CaCu5As4 (P-3m1) / BLYP / calculated band-gap energy: 0.00 eV
ZrHfGe2O8 (Cm, monoclinic) / r2SCAN+rVV10 / directional harmonic mean hole mass ⟨1/mh*⟩⁻¹: 2.389 m0
SnLi2Te3 (Cc, monoclinic) / HSE06 / ΔE relative to the Imm2 configuration: -4.519 meV atom⁻¹
NiLaRbO3 (C2/m, monoclinic) / PBE+U / formation enthalpy: -2.25 eV atom⁻¹
TaSn2CrO8 (Immm, orthorhombic) / MACE-MPA-0 (machine-learned potential) / lowest zone-center optical phonon frequency (negative if imaginary): 78.25 cm⁻¹
Pt3V2S4Se6 (P3m1, trigonal) / rev-vdW-DF2 / lattice parameter a: 3.605 Å / c-axis length: 26.44 Å / volumetric mass density: 7.196 g/cm³ / average nearest-neighbor distance: 2.469 Å
CrBaO4 (I41/a, tetragonal) / LAK / directional harmonic mean hole mass ⟨1/mh*⟩⁻¹: 2.437 m0
Zn2SnSiO6 (R3) / r2SCAN / elastic constant C13: 141.3 GPa / elastic constant C33: 329.2 GPa / elastic constant C44: 103.6 GPa / ν (Hill average): 0.293 / polycrystalline longitudinal sound velocity: 7.726 km/s / transverse wave speed cT in a polycrystalline solid: 4.179 km/s
La2MgN (P63/mmc, hexagonal) / AM05 (remark: doubtful) / density of electronic states g(E) within roughly 0.2 eV on either side of the Fermi level: 0.863 states/eV per atom
SiC2N4 (Pn-3m, cubic), under biaxial strain of +2.4% in the (111) plane / DD-PBE0 / calculated band-gap energy: 7.31 eV
Cr3Mn3Ge2 (R32, rhombohedral) / MS1 / density of electronic states g(E) within roughly 0.2 eV on either side of the Fermi level: 1.004 states/eV per atom
CoNaC4O4 (I-4m2, tetragonal) / r2SCAN (remark: doubtful) / me*: 2.31 m0
SrBaNb2O6 (P4/mmm) / SevenNet-l3i5 (machine-learned potential) / bulk elastic modulus: 168 GPa
Ni2NpSi2 (I4/mmm, tetragonal), under biaxial strain of +1.5% in the (110) plane / r2SCAN / density of electronic states g(E) within roughly 0.4 eV on either side of the Fermi level: 0.916 states/eV per atom / spin polarization near EF: -5.24 %
GeSi6C (Amm2), +1.5% uniaxial strain along [001], other dimensions held / MVS / calculated band-gap energy: 0.00 eV
Cu2CrI6 (R3) / rev-vdW-DF2 / calculated band-gap energy: 0.00 eV